Compound & Symmetry & Method & Volume [Å³ per atom] \\
\hline
MnNi$_{2}$S$_{3}$ & P6$_{3}$/mmc & r²SCAN & 15.0 \\